Within HSE06, Si substituting for O (site 4 of 4) in monoclinic LaTaO4 (space group P21/c) (1 in 16) is found to have a calculated largest spacing between adjacent energy levels near the Fermi level of 2.742 eV and a calculated electronic gap between occupied and empty levels of 1.612 eV.